compound; symmetry; method; remark; result
tetragonal intermetallic Ni2AuZn; P4/mmm, #123; r²SCAN; -; "polycrystalline transverse sound velocity 2.349 km s⁻¹; θD from elastic constants 335.1 K"
tetragonal hafnium ruthenium silicide Hf2RuSi2; P4/mbm, #127; r2SCAN+SOC; doubtful: it includes the strain energy of another functional's geometry; formation enthalpy -0.93 eV/atom